DFT results

compound	symmetry	case	functional	result
lanthanum oxyselenide (La2O2Se)	P-3m1, No. 164	+1% equibiaxial strain in (10-10), other strain components zero	GGA-PBEsol	mean nearest-neighbour (NN) spacing 2.542 angstrom; shortest Se nearest-neighbour distance 3.121 angstrom; largest Se–ligand distance in the first coordination shell 3.133 angstrom
H6LaO6Y	P-6, No. 174	constrained to the YInH6O6 lattice	GGA-PBEsol	mean nearest-neighbour (NN) spacing 1.183 angstrom; mean La-site bond distance (CN = 6) 2.472 angstrom
MgO2Sn	R-3m, No. 166	constrained to the MgZnO2 lattice	GGA-PBEsol	mean nearest-neighbour (NN) spacing 2.048 angstrom; mean Sn-site bond distance (CN = 6) 2.311 angstrom
GeSiO4	F-43m	on the lattice of ZrSiO4	GGA-PBEsol	mean nearest-neighbour (NN) spacing 1.742 angstrom; mean Ge-site bond distance (CN = 4) 1.853 angstrom
BaBi2Te4	-	isolated sheet	GGA-PBEsol	mean nearest-neighbour (NN) spacing 3.168 angstrom; geometric thickness (center to center of the outermost atoms) 11.67 angstrom; a 4.481 angstrom; mean Ba-site bond distance (CN = 6) 3.406 angstrom
ScGa2AlO6	R3	-2.25% biaxial strain in the (0001) plane, other dimensions held	GGA-PBEsol	mean nearest-neighbour (NN) spacing 1.893 angstrom; shortest Ga nearest-neighbour distance 1.895 angstrom; largest Ga–ligand distance in the first coordination shell 2.056 angstrom
KFeSe2	C2/c	+2% biaxial strain in the (001) plane, other dimensions held	r²SCAN	mean nearest-neighbour (NN) spacing 2.630 angstrom; shortest Se nearest-neighbour distance 2.363 angstrom; largest Se–ligand distance in the first coordination shell 2.371 angstrom
ordered CsPbCl1.5Br1.5	Pmmm, No. 47	uniaxial [010] strain of +2.4%, laterally clamped	GGA-PBEsol	mean nearest-neighbour (NN) spacing 3.098 angstrom; shortest Cl nearest-neighbour distance 2.790 angstrom; largest Cl–ligand distance in the first coordination shell 2.795 angstrom
rock-salt TlBr	Fm-3m	on the lattice of TlCl	GGA-PBE	mean nearest-neighbour (NN) spacing 3.255 angstrom; mean Br-site bond distance (CN = 6) 3.255 angstrom
ordered Sn3Mg0.5Zn0.5O4	-	isolated sheet	GGA-PBEsol	mean nearest-neighbour (NN) spacing 2.097 angstrom; geometric thickness (center to center of the outermost atoms) 2.403 angstrom; shortest O nearest-neighbour distance 1.978 angstrom; largest O–ligand distance in the first coordination shell 2.249 angstrom
SeTeZr	-	isolated sheet, uniaxially strained in-plane by +1%, normal to a shortest lattice vector	GGA-PBEsol	mean nearest-neighbour (NN) spacing 2.735 angstrom; geometric thickness (center to center of the outermost atoms) 3.366 angstrom; shortest Te nearest-neighbour distance 2.897 angstrom; largest Te–ligand distance in the first coordination shell 2.903 angstrom; lateral strain ε_lat (in-plane) -0.175 %
RhRu9	P-6m2, No. 187	-3% equibiaxial strain in (0001), other strain components zero	r²SCAN	mean nearest-neighbour (NN) spacing 2.609 angstrom; shortest Ru nearest-neighbour distance 2.594 angstrom; largest Ru–ligand distance in the first coordination shell 2.653 angstrom
cesium chloride (CsCl)	Fm-3m, No. 225	constrained to the RbCl lattice	GGA-PBEsol	mean nearest-neighbour (NN) spacing 3.272 angstrom; mean Cs-site bond distance (CN = 6) 3.272 angstrom
CuI2P2Ru2	F-43m, No. 216	uniaxial [111] strain of +1%, laterally clamped	GGA-PBE	mean nearest-neighbour (NN) spacing 2.375 angstrom; shortest P nearest-neighbour distance 2.312 angstrom; largest P–ligand distance in the first coordination shell 2.456 angstrom
AlInO3	Cm, No. 8	uniaxial [001] strain of -2.25%, laterally clamped	GGA-PBE	mean nearest-neighbour (NN) spacing 1.905 angstrom; shortest Al nearest-neighbour distance 1.810 angstrom; largest Al–ligand distance in the first coordination shell 2.034 angstrom
Ta9Co2S6	P-62m	+1.5% biaxial strain in the (0001) plane, other dimensions held	GGA-PBE	mean nearest-neighbour (NN) spacing 2.473 angstrom; shortest Ta nearest-neighbour distance 2.431 angstrom; largest Ta–ligand distance in the first coordination shell 2.573 angstrom
NbS4W	P-6m2, No. 187	[1-100], [11-20] shear strain component = +2.25%	PBE+D3(BJ)	mean nearest-neighbour (NN) spacing 2.427 angstrom; shortest W nearest-neighbour distance 2.412 angstrom; largest W–ligand distance in the first coordination shell 2.430 angstrom
tantalum pentoxide (Ta2O5)	Pmmn, No. 59	+2.25% equibiaxial strain in (001), other strain components zero	GGA-PBEsol	mean nearest-neighbour (NN) spacing 1.962 angstrom; shortest Ta nearest-neighbour distance 1.934 angstrom; largest Ta–ligand distance in the first coordination shell 2.243 angstrom
GeSSr3	P3m1, No. 156	constrained to the Sr3GeSe lattice	GGA-PBEsol	mean nearest-neighbour (NN) spacing 3.055 angstrom; mean S-site bond distance (CN = 7) 3.359 angstrom
AsBrLi2Rb2	R3m, No. 160	constrained to the K2Li2AsBr lattice	GGA-PBEsol	mean nearest-neighbour (NN) spacing 2.888 angstrom; d_avg (Rb site to first-shell neighbours) 3.213 angstrom
AsGaInN	R3m, No. 160	+2% equibiaxial strain in (11-20), other strain components zero	GGA-PBEsol	mean nearest-neighbour (NN) spacing 2.262 angstrom; shortest N nearest-neighbour distance 2.143 angstrom; largest N–ligand distance in the first coordination shell 2.186 angstrom
AsGaNi2	Pmc21, No. 26	[010], [001] shear strain component = +1.5%	GGA-PBE	mean nearest-neighbour (NN) spacing 2.362 angstrom; shortest Ga nearest-neighbour distance 2.383 angstrom; largest Ga–ligand distance in the first coordination shell 2.567 angstrom
MoReS4	-	isolated sheet, +1.6% in-plane biaxial strain	GGA-PBE	mean nearest-neighbour (NN) spacing 2.396 angstrom; geometric thickness (center to center of the outermost atoms) 3.183 angstrom; shortest Re nearest-neighbour distance 2.381 angstrom; largest Re–ligand distance in the first coordination shell 2.414 angstrom
In3GaAl2N6	Cm	+2.4% biaxial strain in the (001) plane, other dimensions held	GGA-PBEsol	mean nearest-neighbour (NN) spacing 2.009 angstrom; shortest In nearest-neighbour distance 2.113 angstrom; largest In–ligand distance in the first coordination shell 2.231 angstrom